Measurements on CaO2 (I4/mmm) find a formation enthalpy of -661 kJ/mol (298 K). Within r2SCAN, CaO2 (Immm) is found to have a formation energy of -2.14 eV/atom.
Within HSE06, Ra$_{2}$ZrO$_{4}$ (I4/mmm, tetragonal) is found to have a formation energy of -3.07 eV/atom.
BaAl$_{4}$SnTe$_{8}$ (C2, monoclinic) was studied in r2SCAN, where its formation energy equals -0.76 eV/atom.
Ba$_{3}$SiTe$_{5}$ (Pnma, orthorhombic) was studied in r2SCAN+rVV10, where its formation energy equals -1.46 eV/atom.
CoBe$_{8}$Ga (R$\bar{3}$m, rhombohedral) was studied in r2SCAN, where its formation energy equals 0.01 eV/atom.
Within r2SCAN+rVV10, CsGaCl$_{3}$ (Fm$\bar{3}$m, cubic) is found to have a formation energy of -1.72 eV/atom.
Within r2SCAN, Y$_{2}$Sc$_{2}$Te$_{3}$Se$_{2}$S$_{2}$ (P2/m, monoclinic) is found to have a formation energy of -1.72 eV/atom.
Within r2SCAN+U, Ti$_{5}$V$_{2}$O$_{13}$ (P$\bar{1}$, triclinic) is found to have a formation energy of -3.09 eV/atom.
Li2Au (Fm-3m) was studied in PBEsol, where its formation energy equals -0.24 eV/atom.
Within vdW-DF-cx, LaSe$_{2}$ (P4/nmm, tetragonal) is found to have a formation energy of -1.81 eV/atom.
Within r2SCAN+rVV10, AlSnSbTe (R3m, rhombohedral) is found to have a formation energy of -0.18 eV/atom.
Mn$_{2}$Mo$_{3}$O$_{8}$ (P6$_{3}$mc, hexagonal) was studied in r2SCAN+U, where its formation energy equals -1.96 eV/atom.
Within r2SCAN+rVV10, (NO$_{2}$)B$_{2}$F$_{7}$ (C2/c, monoclinic) is found to have a formation energy of -2.26 eV/atom.
Within r2SCAN+rVV10, BiInS3 (P21/m) is found to have a formation energy of -0.59 eV/atom.
Within HSE06, Sr$_{2}$Sb$_{2}$O$_{7}$ (Fd$\bar{3}$m, cubic) is found to have a formation energy of -2.06 eV/atom.
RuRh$_{3}$In$_{4}$ (Im$\bar{3}$m, cubic) was studied in r2SCAN+rVV10, where its formation energy equals -0.44 eV/atom.
Within r2SCAN+rVV10, AuIn$_{4}$Te$_{2}$ (P$\bar{3}$m1, trigonal) is found to have a formation energy of -0.23 eV/atom.
Within r2SCAN, Sr3Nb3Mo4S14F3 (P-6) is found to have a formation energy of -1.76 eV/atom.
LiCa4Tl3 (R-3m) was studied in r2SCAN, where its formation energy equals -0.45 eV/atom.
Within r2SCAN, LiAg$_{4}$Au$_{4}$ (I4/mmm, tetragonal) is found to have a formation energy of -0.18 eV/atom.
ZrCuSiAs-type LaZnAsO (P4/nmm) was studied in r2SCAN, where its formation energy equals -2.09 eV/atom.
Within r2SCAN, YMg2SbO6 (C2/m) is found to have a formation energy of -2.68 eV/atom.
Within HSEsol, AlAsTe$_{3}$ (C2/m, monoclinic) is found to have a formation energy of -0.26 eV/atom.
LaTa$_{3}$O$_{6}$ (P6$_{3}$22, hexagonal) was studied in HSE06, where its formation energy equals -2.84 eV/atom.
Nb$_{5}$Co$_{4}$CuAl$_{2}$Ge$_{3}$ (I$\bar{4}$m2, tetragonal) was studied in r2SCAN, where its formation energy equals -0.38 eV/atom.
CsSnBi (C2221) was studied in r2SCAN, where its formation energy equals -0.39 eV/atom.
PbBiTe$_{2}$ (R$\bar{3}$m, rhombohedral) was studied in r2SCAN+rVV10, where its formation energy equals -0.23 eV/atom.
AgGaAl4 (Cmcm) was studied in optB86b-vdW, where its formation energy equals 0.01 eV/atom.
Within r2SCAN+U, CaMn$_{3}$O$_{4}$ (Pm$\bar{3}$m, cubic) is found to have a formation energy of -2.27 eV/atom.
YAgTe$_{2}$ (P3m1, trigonal) was studied in r2SCAN+rVV10, where its formation energy equals -1.05 eV/atom.
Within r2SCAN, Cs$_{2}$KFeF$_{6}$ (Fm$\bar{3}$m, cubic) is found to have a formation energy of -2.96 eV/atom.
K$_{2}$TaSbO$_{6}$ (Fm$\bar{3}$m, cubic) was studied in HSE06, where its formation energy equals -2.15 eV/atom.